Calculated properties

Compound & Space group & Case & lab value & Theory & Remark & m_e* [mₑ] \\
\hline
ZrPtS2Se2 & Pm & - & - & rev-vdW-DF2 & doubtful & 0.36 \\
InGaSeTe & R3m, No. 160 & freestanding sheet, 3 monolayers & - & PBE+D3(BJ) & - & 0.13 \\
InGaAl₂O₆ & R3, No. 146 & - & - & LAK & - & 0.34 \\
HgZn7Se8 & Pm & - & - & PBE & - & 0.07 \\
KNaPdH₄ & I-4m2, No. 119 & - & - & r²SCAN & - & 0.64 \\
ScSiGeNbO₈ & I-4m2, No. 119 & - & - & LDA & - & 2.09 \\
CsRb₅O₆ & Imm2, No. 44 & - & - & PBEsol & - & 0.64 \\
WMoS2Te2 & Cm & - & - & r²SCAN+D3(BJ) & - & 0.56 \\
GeHfSiN₄ & P2₁/m, No. 11 & - & - & LAK & - & 0.65 \\
antimonselite (antimony selenide) & - & - & electron mass 2.2 m_e & TPSS & - & 0.43 \\
yttrium niobate (YNbO₄) & P2₁, No. 4 & - & - & PBE & - & 1.52 \\
YSc7In4N12 & I4mm & - & - & PBEsol & - & 0.23 \\
tetragonal SrSnO3 & I4/mcm & - & - & PBEsol & - & 0.29 \\
Cs2Pb2Cl3IBr2 & Pmm2 & - & - & LDA & - & 0.25 \\
1T-SnSe2 & P-3m1 & sheet, 4 layers & - & PBE+D3(BJ) & - & 0.32 \\
Hf₂SiGeO₈ & Fmm2, No. 42 & - & - & PBEsol & - & 0.73 \\
HfSn2SiO8 & C2 & - & - & r²SCAN+rVV10 & - & 0.71 \\
rhombohedral tungsten disulfide & - & freestanding sheet, 1-layer-thick film & - & LDA & - & 0.27 \\
InAlO₃ & R3c, No. 161 & - & - & LDA & - & 0.30 \\
Al₂InGa₉Se₃S₉ & P31m, No. 157 & - & - & PBE+D3(BJ) & doubtful & 0.20 \\
Ge₂BiSb₃Te₈ & Pm, No. 6 & - & - & LDA & doubtful: the gap is so narrow that the bands may be inverted & 0.11 \\
matlockite-type BaFCl & - & - & - & GLLB-SC & - & 0.58 \\
YGaO₃ & R3c, No. 161 & - & - & PBEsol & - & 0.43 \\
KGeI3 & R3m & - & - & r²SCAN & - & 0.38 \\
Pb₄Zr₂HfSnO₁₂ & I4mm, No. 107 & - & - & RPBE & - & 0.34 \\
Ge₃Sn₂SiN₈ & Pm, No. 6 & - & - & rev-vdW-DF2 & - & 0.22 \\
Mg3ZnSn2O8 & Pm & - & - & PBE & - & 0.27 \\
SnGeO₂ & - & freestanding sheet & - & LDA & doubtful: it relaxed to a cell whose proportions differ from the given one's by over 8% & 0.57 \\
Ga₄Al₄Si₃GeO₂₀ & P1, No. 1 & - & - & PBE & - & 0.40 \\
SbI₃ClF₇ & P1, No. 1 & - & - & PBEsol+D3 & - & 3.10 \\
WMoS₃Te & Pm, No. 6 & - & - & r²SCAN+rVV10 & doubtful & 0.67 \\
Sr₂HfTiO₆ & I4/m, No. 87 & - & - & SCAN & doubtful & 0.80 \\